First-principles data

| formula | space group | system | theory | result |
|---|---|---|---|---|
| Y6GaSe2S3 | C2/m, #12 | - | DFT-r2SCAN | states at the Fermi level 0.34 per eV per atom |
| Rb2SiTe2Se | C2/m, #12 | - | r²SCAN+rVV10 | hole mass (along b) 1.0 m_e; hole mass (at 9° from the normal to the ab plane) 1.7 m_e; hole mass (at 9° from a) 7.0 m_e |
| Cs2VH4F10 | P21/c | - | DFT-HSE06 | sizes of the largest moments within atomic spheres (V) 0.77 μB |
| Ni8GaSi2 | C2/m, #12 | - | DFT-r2SCAN | mean Bader basin volume (Ni) 10.9 Å³; mean Bader basin volume (Ga) 11.5 Å³; mean Bader basin volume (Si) 10.1 Å³ |
| Ag5Au2Ge | Pbam, #55 | - | DFT-r2SCAN | states at Fermi level with spin-orbit coupling 0.32 per eV per atom |
| Zr3Ru2IrGa3 | P-62m | - | DFT-r2SCAN | mean Bader charge (Zr) 1.58 e; mean Bader charge (Ru) -1.58 e; mean Bader charge (Ir) -1.58 e; mean Bader charge (Ga) 0.00 e |
| YTaO2(TeO3)2 | Cmce, #64 | - | r²SCAN shifted to the HSE06 gap | refractive index at 589 nm (along a) 2.21; refractive index at 589 nm (along b) 2.11; refractive index at 589 nm (along c) 2.07 |
| RbGdMnS3 | Cmcm, #63 | - | r²SCAN+rVV10 | band centre from the valence band top (filled shells, Mn 3d) -2.43 eV; electrons per atom (filled shells, S 3p) 4.9; band centre from the valence band top (filled shells, S 3p) -2.26 eV |
| La2MgIr3Ge4 | P-4m2 | - | DFT-r2SCAN | colour CIELAB (L*) 72; colour CIELAB (a*) 2; colour CIELAB (b*) 6; colour CIELAB (C*) 7 |
| CeIr3Si2 | Imma, #74 | 193Ir Mössbauer effect | DFT-r2SCAN | mean isomer shift against Ir metal -0.24 mm/s |
| Y2Sb2O | C2/m, #12 | - | r²SCAN+rVV10 | interband ε2 (0.5 eV) 11; interband ε2 (0.75 eV) 6.7; interband ε2 (1 eV) 5.7; interband ε2 (1.25 eV) 6.3; interband ε2 (1.5 eV) 8.1; interband ε2 (2 eV) 9.3 |
| Pr3Au3Bi4 | I-43d, #220 | - | r²SCAN+rVV10 | mean Bader basin volume (Pr) 21.7 Å³; mean Bader basin volume (Au) 26.0 Å³; mean Bader basin volume (Bi) 31.7 Å³ |